{"formula": "amorphous Ga-Zn oxide (Ga:Zn = 2:1)", "case": "Ga atom (bonded to 4 O; 2.77 Å from the defect) at an O vacancy holding one H (charge +1; as H on metal; the missing O was bonded to 2 Ga and 1 Zn; nearest metals Ga at 1.8 Å, Zn at 2.2 Å, Ga at 2.8 Å, Ga at 3.1 Å and Ga at 3.3 Å)", "xc": "DFT (r2SCAN)", "remark": "such values missed their lab check; a learned potential made the glass", "gallium-71 quadrupolar coupling C_Q [MHz]": 27.2, "asymmetry parameter η of the electric field gradient tensor": 0.26}
{"formula": "amorphous InGaZnO4 of low density (5.24 g/cm³)", "case": "Ga atom (neighbours O at 1.89, 1.89, 1.97 and 2.01 Å; H at 1.62 Å; nearest metal Zn at 2.93 Å; 1.62 Å from the defect) at interstitial H (charge -1; as H on metal; nearest metals Ga at 1.6 Å, Zn at 2.4 Å, Zn at 2.4 Å, Zn at 2.8 Å and In at 3.0 Å)", "xc": "HSE06 on r2SCAN geometries", "remark": "such values missed their lab check; a learned potential made the glass; usually not the lowest form at this charge", "gallium-71 quadrupolar coupling C_Q [MHz]": -22.9, "asymmetry parameter η of the electric field gradient tensor": 0.61}
{"formula": "non-crystalline In–Ga–Zn oxide with [In]:[Ga]:[Zn] = 1:2:1", "case": "Ga atom (bonded to 4 O; 2.49 Å from the defect) at interstitial H (charge -1; as H on metal; nearest metals Zn at 1.7 Å, Ga at 1.9 Å, Ga at 2.5 Å, Ga at 2.8 Å and Zn at 3.1 Å)", "xc": "DFT (r2SCAN)", "remark": "such values missed their lab check; a learned potential made the glass; usually not the lowest form at this charge; includes a lasting rearrangement of the glass", "gallium-71 quadrupolar coupling C_Q [MHz]": 26.5, "asymmetry parameter η of the electric field gradient tensor": 0.75}
{"formula": "a-InGaO (In:Ga = 1:5)", "case": "Ga atom (bonded to 4 O; to 5 O without the defect; 3.53 Å from the defect) at an O vacancy (charge +2; the missing O was bonded to 4 Ga; nearest metals Ga at 2.2 Å, Ga at 2.2 Å, Ga at 2.5 Å, Ga at 2.7 Å and Ga at 3.5 Å)", "xc": "DFT (r2SCAN)", "remark": "such values missed their lab check; a learned potential made the glass; the sign means little, as η is near 1", "gallium-71 quadrupolar coupling C_Q [MHz]": -14.5, "asymmetry parameter η of the electric field gradient tensor": 0.98}
{"formula": "a-InGaO (In:Ga = 1:2)", "case": "Ga atom (bonded to 5 O at 1.83 to 2.12 Å), no defects, quench #1", "xc": "HSE06 on r2SCAN geometries", "remark": "such values missed their lab check; a learned potential made the glass", "gallium-71 quadrupolar coupling C_Q [MHz]": -12.2}
{"formula": "non-crystalline In–Ga–Zn oxide with [In]:[Ga]:[Zn] = 3:2:1", "case": "Ga atom (bonded to 4 O at 1.82 to 1.90 Å), no defects, quench #1", "xc": "HSE06 on r2SCAN geometries", "remark": "such values missed their lab check; a learned potential made the glass", "gallium-71 quadrupolar coupling C_Q [MHz]": -16.7}
{"formula": "non-crystalline In–Ga–Zn oxide with [In]:[Ga]:[Zn] = 1:3:2", "case": "Ga atom (bonded to 4 O at 1.82 to 1.89 Å), no defects, quench #5", "xc": "HSE06 on r2SCAN geometries", "remark": "such values missed their lab check; a learned potential made the glass", "gallium-71 quadrupolar coupling C_Q [MHz]": -14.0}
{"formula": "a-InGaO (In:Ga = 1:1)", "case": "Ga atom (bonded to 5 O; 2.94 Å from the defect) at an O vacancy holding one H (charge -1; as H on metal; the missing O was bonded to 1 In and 2 Ga; nearest metals Ga at 1.9 Å, Ga at 2.0 Å, In at 2.2 Å, In at 3.1 Å and Ga at 3.2 Å)", "xc": "HSE06 on r2SCAN geometries", "remark": "such values missed their lab check; a learned potential made the glass; it may ionize in a larger cell; metals trap two of the electrons, and in HSE06 such forms are almost never as stable as charge +1", "gallium-71 quadrupolar coupling C_Q [MHz]": -11.8}